{"formula": "SiO2 on Si3N4 (model 2)", "case": "N atom (bonded to 1 H at 1.01 Å and 3 Si at 1.77 to 2.02 Å; 2.6 Å from the defect's centre; 3.0 Å into the amorphous Si3N4 from the interface) at an N dangling bond (backed by two Si) (charge -1; 1.3 Å into the amorphous Si3N4 from the interface) in a stack", "xc": "HSE06 hybrid DFT", "remark": "one small model of the interface", "q_N (IAO, ground state) [e]": -1.04}